Calculated properties

C2/c Ta2O5(100) on P-6m2 WN(0001) by r2SCAN+rVV10 (remark: an idealized interface; this method failed its lab check) -> inverse interfacial capacitance density in the static limit -0.4 m²/F, static EOT adder with relaxed ions -0.1 Å
Fm-3m SrF2(111) on Fm-3m VN(100) by r2SCAN+rVV10 (remark: an idealized interface; this method failed its lab check) -> inverse interfacial capacitance density in the static limit 0.1 m²/F, static EOT adder with relaxed ions 0.0 Å
monoclinic HfZrO$_4$(102)/hexagonal Ti(0001) interface, which rearranged by r2SCAN+rVV10 (remark: an idealized interface; this method failed its lab check) -> inverse interfacial capacitance density in the static limit -1.0 m²/F, static EOT adder with relaxed ions -0.4 Å
I-42d SiO2(100) on Pm-3m NiAl(110) by r2SCAN+rVV10 (remark: an idealized interface; this method failed its lab check) -> inverse interfacial capacitance density in the static limit -1.2 m²/F, static EOT adder with relaxed ions -0.4 Å
orthorhombic SrHfO$_3$(001)/fcc Ni(110) interface by r2SCAN+rVV10 (remark: an idealized interface; this method failed its lab check) -> inverse interfacial capacitance density in the static limit -0.8 m²/F, static EOT adder with relaxed ions -0.3 Å
Fd-3m MgAl2O4(100) on P-6m2 WN(10-12) by r2SCAN+rVV10 (remark: an idealized interface; this method failed its lab check) -> inverse interfacial capacitance density in the static limit 0.5 m²/F, static EOT adder with relaxed ions 0.2 Å
orthorhombic ScAlN$_2$(110)/cubic NiAl(110) interface by r2SCAN+rVV10 (remark: an idealized interface; this method failed its lab check) -> inverse interfacial capacitance density in the static limit -0.2 m²/F, static EOT adder with relaxed ions -0.1 Å
cubic ZrO$_2$(111) (distorted by relaxation)/cubic TaN(100) interface by r2SCAN+rVV10 (remark: it rests on a soft mode; an idealized interface; this method failed its lab check) -> inverse interfacial capacitance density in the static limit 0.0 m²/F, static EOT adder with relaxed ions 0.0 Å